Calculations on YScNb2O8 (P2) with r2SCAN yield a density of 5.149 g/cm³, a mean distance to the nearest neighbour of 1.954 Å, a lattice constant a of 5.006 Å, a lattice constant b of 5.588 Å, a lattice constant c of 5.172 Å and a β of the conventional cell of 93.74 °. Calculations on TaNbW2Se7Te (Cm) with PBE+D3(BJ) yield a density of 8.698 g/cm³, a mean distance to the nearest neighbour of 2.565 Å, a lattice constant a of 26.14 Å, a lattice constant b of 3.383 Å, a lattice constant c of 5.857 Å and a β of the conventional cell of 102.9 °. Calculations on Ag2Cu2ZnCd (Imm2) with PBEsol yield a density of 9.094 g/cm³, a mean distance to the nearest neighbour of 2.605 Å, a mean distance from Cd to its 16 nearest neighbours of 3.046 Å and a mean distance from Zn to its 16 nearest neighbours of 3.047 Å. With r2SCAN, we obtain for Ge5C3 (P-43m) a density of 5.765 g/cm³, a mean distance to the nearest neighbour of 2.084 Å, a lattice constant a of 4.863 Å, a mean distance from C to its 4 nearest neighbours of 2.059 Å and a mean distance from Ge to its 4 nearest neighbours of 2.140 Å. With PBEsol, we obtain for HgZn2O3 (Cm) a density of 7.813 g/cm³, a mean distance to the nearest neighbour of 1.998 Å, a lattice constant a of 17.40 Å, a lattice constant b of 3.289 Å, a lattice constant c of 5.915 Å and a β of the conventional cell of 107.7 °. Calculations on spinel magnesium cobaltite with PBE yield a density of 5.035 g/cm³, a mean distance to the nearest neighbour of 1.936 Å, a lattice constant a of 8.163 Å and a mean distance from Mg to its 4 nearest neighbours of 1.971 Å. In the lab, it shows a = 8.11 Å (spinel). Calculations on Hg6MgZnS6Se2 (Cm) with r2SCAN yield a density of 6.652 g/cm³, a mean distance to the nearest neighbour of 2.482 Å, a lattice constant a of 13.63 Å, a lattice constant b of 8.363 Å, a lattice constant c of 9.897 Å and a β of the conventional cell of 133.3 °. With r2SCAN, we obtain for Cs4Bi3Cl3 (Cm) a density of 4.236 g/cm³, a mean distance to the nearest neighbour of 3.231 Å, a lattice constant a of 11.94 Å, a lattice constant b of 9.768 Å, a lattice constant c of 9.780 Å and a β of the conventional cell of 119.6 °. Calculations on Mg2Zn2Sn3GeO12 (R3) with PBE yield a density of 5.827 g/cm³, a mean distance to the nearest neighbour of 2.018 Å, a lattice constant a of 5.271 Å, a lattice constant c of 28.43 Å, a mean distance from Sn to its 6 nearest neighbours of 2.101 Å and a mean distance from Ge to its 6 nearest neighbours of 1.963 Å. Calculations on La2B3C (Amm2) with r2SCAN yield a density of 4.728 g/cm³, a mean distance to the nearest neighbour of 1.879 Å, a lattice constant a of 5.638 Å, a lattice constant b of 5.747 Å, a lattice constant c of 6.986 Å and a mean distance from C to its nearest neighbour of 1.392 Å. With PBEsol, we obtain for Mg3Sc (Imm2) a density of 2.138 g/cm³, a mean distance to the nearest neighbour of 3.108 Å, a lattice constant a of 3.108 Å, a lattice constant b of 10.45 Å, a lattice constant c of 5.637 Å and a mean distance from Sc to its 12 nearest neighbours of 3.190 Å. With PBE, we obtain for Sn4Se5S3 (Cm) a density of 4.993 g/cm³, a mean distance to the nearest neighbour of 2.668 Å, a lattice constant a of 13.28 Å, a lattice constant b of 7.603 Å, a lattice constant c of 7.793 Å and a β of the conventional cell of 125.3 °. Calculations on VMoCo3Ni (C2) with PBE yield a density of 8.980 g/cm³, a mean distance to the nearest neighbour of 2.517 Å, a lattice constant a of 4.405 Å, a lattice constant b of 7.698 Å, a lattice constant c of 4.408 Å and a β of the conventional cell of 108.9 °. Calculations on ZnCd3S4 (P-43m) with PBEsol yield a density of 4.735 g/cm³, a mean distance to the nearest neighbour of 2.408 Å, a lattice constant a of 5.710 Å, a mean distance from Cd to its 4 nearest neighbours of 2.520 Å and a mean distance from Zn to its 4 nearest neighbours of 2.340 Å. With PBEsol, we obtain for Si8GeC3 (Pm) a density of 3.050 g/cm³, a mean distance to the nearest neighbour of 1.983 Å, a lattice constant a of 7.352 Å, a lattice constant b of 3.133 Å, a lattice constant c of 8.229 Å and a β of the conventional cell of 106.7 °. Calculations on Ti2TaNbCo12 (I4/mmm) with PBEsol yield a density of 9.955 g/cm³, a mean distance to the nearest neighbour of 2.496 Å, a lattice constant a of 5.031 Å, a lattice constant c of 14.19 Å, a mean distance from Ta to its 12 nearest neighbours of 2.528 Å and a mean distance from Nb to its 12 nearest neighbours of 2.527 Å. Calculations on CdHfRe2Fe2 (Pm) with PBEsol yield a density of 14.30 g/cm³, a mean distance to the nearest neighbour of 2.621 Å, a lattice constant a of 5.014 Å, a lattice constant b of 8.256 Å, a lattice constant c of 5.018 Å and a β of the conventional cell of 119.9 °. With r2SCAN, we obtain for Na3Y3Se2S4 (P-1) a density of 3.640 g/cm³, a mean distance to the nearest neighbour of 2.799 Å, a lattice constant a of 6.974 Å, a lattice constant b of 6.976 Å, a lattice constant c of 7.118 Å and a mean distance from S to its 6 nearest neighbours of 2.856 Å. Calculations on Ti4CoIrNi2Si4 (Pm) with PBE yield a density of 6.857 g/cm³, a mean distance to the nearest neighbour of 2.416 Å, a lattice constant a of 6.189 Å, a lattice constant b of 3.711 Å, a lattice constant c of 7.090 Å and a β of the conventional cell of 90.33 °. With PBEsol, we obtain for L12 AlCu3 a density of 7.461 g/cm³, a mean distance to the nearest neighbour of 2.578 Å, a lattice constant a of 3.645 Å, a mean distance from Cu to its 12 nearest neighbours of 2.578 Å and a mean distance from Al to its 12 nearest neighbours of 2.578 Å. With PBE, we obtain for Li2BaSrB6S12 (P1) a density of 2.305 g/cm³, a mean distance to the nearest neighbour of 1.985 Å, a lattice constant a of 8.337 Å, a lattice constant b of 8.735 Å, a lattice constant c of 8.795 Å and a mean distance from Ba to its 10 nearest neighbours of 3.364 Å. Calculations on InGa4As3Sb2 (Cm) with PBE yield a density of 5.235 g/cm³, a mean distance to the nearest neighbour of 2.547 Å, a lattice constant a of 14.13 Å, a lattice constant b of 4.264 Å, a lattice constant c of 10.43 Å and a β of the conventional cell of 119.6 °. Calculations on Mg3Zn3TeSe5 (P31m) with PBEsol yield a density of 4.345 g/cm³, a mean distance to the nearest neighbour of 2.492 Å, a lattice constant a of 7.176 Å, a lattice constant c of 6.783 Å, a mean distance from Te to its 4 nearest neighbours of 2.686 Å and a mean distance from Se to its 4 nearest neighbours of 2.512 Å. Calculations on ZnGeO3 (zinc metagermanate) (C2/m) with PBEsol yield a density of 5.534 g/cm³, a mean distance to the nearest neighbour of 1.821 Å, a lattice constant b of 3.040 Å, a lattice constant c of 5.809 Å, a β of the conventional cell of 101.6 ° and a mean distance from Zn to its 6 nearest neighbours of 2.098 Å. Calculations on Na2AlInSi4O12 (C2) with PBE yield a density of 3.635 g/cm³, a mean distance to the nearest neighbour of 1.746 Å, a lattice constant a of 9.806 Å, a lattice constant b of 8.943 Å, a lattice constant c of 5.390 Å and a β of the conventional cell of 108.0 °. With r2SCAN, we obtain for Nb2WTaMo (Amm2) a density of 12.63 g/cm³, a mean distance to the nearest neighbour of 2.762 Å, a lattice constant a of 3.228 Å, a lattice constant b of 4.549 Å, a lattice constant c of 23.15 Å and a mean distance from Mo to its 8 nearest neighbours of 2.777 Å. With LDA, we obtain for Mg2Cu3Ag (R-3m) a density of 6.601 g/cm³, a mean distance to the nearest neighbour of 2.602 Å, a lattice constant a of 4.877 Å, a lattice constant c of 12.72 Å, a mean distance from Cu to its 6 nearest neighbours of 2.474 Å and a mean distance from Ag to its 6 nearest neighbours of 2.544 Å. With PBE, we obtain for YInSi2O7 (C2) a density of 4.373 g/cm³, a mean distance to the nearest neighbour of 1.747 Å, a lattice constant a of 6.820 Å, a lattice constant b of 8.885 Å, a lattice constant c of 4.763 Å and a β of the conventional cell of 101.8 °. With PBEsol, we obtain for CaZnSnSe4 (Aem2) a density of 4.717 g/cm³, a mean distance to the nearest neighbour of 2.538 Å, a lattice constant a of 10.00 Å, a lattice constant b of 8.389 Å, a lattice constant c of 9.063 Å and a mean distance from Ca to its 4 nearest neighbours of 2.936 Å. With PBEsol, we obtain for ZrTaO4 (I41md) a density of 7.596 g/cm³, a mean distance to the nearest neighbour of 2.028 Å, a lattice constant a of 6.866 Å, a lattice constant c of 6.235 Å and a mean distance from Ta to its 6 nearest neighbours of 2.023 Å. With r2SCAN, we obtain for BaPbGe2 (C2/m) a density of 7.128 g/cm³, a mean distance to the nearest neighbour of 2.993 Å, a lattice constant a of 11.96 Å, a lattice constant b of 7.117 Å, a lattice constant c of 8.900 Å and a β of the conventional cell of 115.3 °. Calculations on Ni6CuIn2Au3 (Pmm2) with PBEsol yield a density of 11.12 g/cm³, a mean distance to the nearest neighbour of 2.478 Å, a lattice constant a of 4.255 Å, a lattice constant b of 4.994 Å, a lattice constant c of 8.686 Å and a mean distance from In to its 6 nearest neighbours of 2.553 Å.